According to RPBE, a 2-atom Sn cluster on bare NiSi(010), in the setting Pnma, whose b is the shortest axis (most stable structure found, including reactions with the surface) (remark: the same calculation in r2SCAN+rVV10 missed its lab check; may include a change of the surface itself; it reacts with the surface, and a lower structure may well be missing; the thin slab distorts; the surface is metastable, as it has a lower form) has a binding energy per atom relative to isolated adatoms (positive = bound) of -0.09 eV and an Eb = (E_slab + n E_atom − E_cluster/slab)/n of 3.52 eV. At the rev-vdW-DF2 on r²SCAN+rVV10 geometries level, one CO2 molecule in non-crystalline SiCN hydrogenated to 21 at.% H (cell formula Si46N32C26H28) (most favorable site in one cell, center to nearest glass atom 1.59 Å before insertion, shortest contact after insertion 1.94 Å for O–H) (remark: not checked against measurements; the glass is a bond-switching model; for the intact gas, which may also react with the glass) shows an E(host + dissolved gas) − E(host) − E(free gas) of 0.59 eV. According to r²SCAN, a Zn atom (neighbours O at 1.89, 1.95 and 1.99 Å; H at 1.75 Å; nearest metal Ga at 2.97 Å; 1.75 Å from the defect) at an O vacancy holding one H (charge +1; as H on metal; the missing O was bonded to 1 In and 2 Zn; nearest metals Zn at 2.0 Å, In at 2.1 Å, Zn at 2.3 Å, Ga at 2.8 Å and Ga at 3.0 Å) in InGaZnO4 with an amorphous structure (remark: not checked against measurements; a learned potential made the glass; without the cell's charged background, about 0.2 eV higher per unit of positive charge; with the core hole its sign may differ) has an initial-state Zn 1s binding energy relative to the average for zinc in the defect-free film of 0.56 eV and a Zn 1s BE shift (initial state only, same atom, defective minus pristine) of 0.97 eV. According to r²SCAN ΔSCF on HSE06 geometries, an O atom (bonded to 3 Al at 1.78 to 2.01 Å and 1 Hf at 2.66 Å; 2.4 Å from the defect's centre; 1.5 Å into the amorphous Al2O3 from the interface) at an O vacancy (charge 0; 0.3 Å into the amorphous Al2O3 from the interface) in a stack of non-crystalline HfO2 layer over a non-crystalline Al2O3 underlayer (remark: atoms' shifts narrowly missed their lab check; one small model of the interface) has an O 1s core-level shift relative to the same atom in the defect-free structure of 0.09 eV. According to HSE06, Fe on the Ga site in beta-gallium oxide (space group C2/m, No. 12) (Ga site in a shell of 6 O, mean radius 2.00 Å, charge states +1 and 0 with net moments of 4 μB and 5 μB respectively) (remark: the spin is unsure; such energies were too low in their lab check) has a vertical PL energy, conduction band electron captured by the defect at q = +1 of 2.38 eV. According to r²SCAN-D4//ωB97X-D3(BJ), the gas-phase conversion of Nb(CH3)3Cl2 to Nb(CH3)2Cl3 via protonolysis by HCl with release of CH4 (remark: the same calculation in ωB97M-V missed its lab check on transition metals' reaction enthalpies) has a ΔHr(T = 298 K) of -158.3 kJ mol⁻¹. According to HSE06, a defect pair of B at a substitutional site and interstitial Co in silicon-I (charge 0, spin 1, about C3v symmetry, nucleus: Si with 1 B at 2.09 Å and 3 Si at 2.39 Å, 4.26 Å from the atom with the most spin) has a local spin population from Voronoi analysis of -0.002 electrons, a site-projected net spin of s character (PAW sphere) of -0.001 electrons, an atomic p spin population ρp (PAW sphere) of -0.002 electrons and an atomic d spin population ρd (PAW sphere) of 0.001 electrons. According to RPBE//rev-vdW-DF2, a Cp overlayer on the (110) face of molybdenum (1.75 nm² of surface per periodic cell) (remark: not checked against measurements; a forced packing, past saturation) has an integral formation energy per adsorbate at 4.6 nm⁻², CH4(g)/H2(g) references of 6.73 eV. According to r²SCAN, a Ga atom (bonded to 5 O; 3.64 Å from the defect) at an O vacancy (charge 0; the missing O was bonded to 1 In, 1 Ga and 2 Zn; nearest metals Zn at 1.6 Å, Ga at 1.8 Å, Zn at 1.8 Å, In at 2.9 Å and Zn at 3.4 Å) in a-InGaZnO (In:Ga:Zn = 2:1:2) (remark: such values missed their lab check; a learned potential made the glass) has a C_Q (e²qQ/h) of ⁷¹Ga of 9.7 MHz and a quadrupole asymmetry parameter η of 0.82. At the optB88-vdW//r²SCAN+rVV10 level, an inhibitor layer of butanal (bound by butanal → C4H7O* + ½ H2) on bare Pt(111) (1.67 nm² cell) (remark: r2SCAN+rVV10 missed its lab check on layers' densities and losses) shows a reaction energy per added molecule from 4.2 to 4.8 per nm² of -0.89 eV, a reaction energy per added molecule from 4.8 to 5.4 per nm² of -0.49 eV and a reaction energy per added molecule from 5.4 to 6 per nm² of 0.11 eV. At the HSE06 on r²SCAN geometries level, an O atom (bonded to 2 In and 2 Zn; 2.94 Å from the defect) at an O vacancy (charge 0; the missing O was bonded to 4 In; nearest metals In at 1.9 Å, In at 2.2 Å, In at 2.6 Å, In at 2.7 Å and Zn at 3.2 Å) in amorphous In-Ga-Zn oxide (In:Ga:Zn = 2:1:1) (remark: such values missed their lab check; a learned potential made the glass) shows a C_Q(¹⁷O) of 3.20 MHz. At the RPBE//r²SCAN+rVV10 level, the reaction Sc(acac)2* + F* + Sn(acac)2(g) → Sc(acac)3* + SnF(acac)(g) at a top Sc atom (originally bonded to 5 F) on five-coordinate site of ScF3(100) (simulation cell with a 1.62 nm² cross-section parallel to the surface) (remark: not checked against measurements; a state may be metastable; crowded by its periodic images; includes a rearrangement of the surface) shows a ligand uptake energy (negative = exothermic) of 2.44 eV. At the LC-ωPBE-D3(BJ)/SMD//B3LYP-D4 level, the aqueous Ga–P oxidation reaction between Br2 and the Ga(OH)2(H2O)–PH2 molecular cluster model of GaP (explicit solvation by 3 extra waters, 1 molar etchant, oxidation in more than one elementary step) (remark: this method missed its lab check; includes the metal's uptake of water; the metal may hold too few waters) shows a reactant-complex free energy at 25 °C, referenced to the free reactants of 7.9 kJ mol⁻¹, a Gibbs energy of the first intermediate relative to the separated reactants (with the bond whole and no new group other than water on the metal after the oxidant has split, 25 °C) of -156.3 kJ/mol, a Gibbs energy of the second intermediate relative to the separated reactants (with the bond whole and no new group other than water on the metal after the oxidant has split, 25 °C) of -170.1 kJ/mol, a Gibbs energy of the third intermediate relative to the separated reactants (with the bond whole and a new group other than water on the metal after the oxidant has split, 25 °C) of -178.1 kJ/mol, a fourth transition-state free energy with respect to infinitely separated reactants (gallium–phosphorus bond cleavage, 25 °C) of -163.9 kJ mol⁻¹ and a G_rel of the product complex (25 °C, reference: infinitely separated reactants) of -291.4 kJ mol⁻¹. According to LDA on r²SCAN+rVV10 geometries, an isolated slab with 7 metal-atom layers built from bulk P21/c HfO2 in the (101) orientation (pristine surface) (remark: not checked against measurements) has a surface energy γ (mean of both faces) of 2.01 J/m^2, an E_rel (reference: bulk monoclinic P21/c) of 731.9 meV per cation and an unsigned vacuum potential jump ΔV_vac between opposite faces of 0.00 eV. According to r²SCAN ΔSCF on r²SCAN+rVV10 geometries, an O atom (bonded to H and C) of intact adsorbed HCOOH on bare (0001) surface of α-Al2O3 (surface concentration Γ = 0.73 nm⁻²) (remark: not checked against measurements; at best metastable, as a reacted form is lower) has an initial-state part of the O 1s shift (relative to O bonded to H and C in gaseous HCOOH) of 1.76 eV. According to ωB97M-V/C-PCM//B3LYP-D4 with no outer waters and a literature proton hydration energy, the aqueous half-reaction [Fe(NH3)3(H2O)3]³⁺ + e⁻ ⇌ [Fe(NH3)3(H2O)3]²⁺ (remark: the same calculation in ωB97M-V/SMD missed its lab check) has an E° vs SHE of 1.90 V.